When Y2PbTe (I41/amd) is calculated with r2SCAN+rVV10, the mean atomic volume is 30.0 Å³/atom.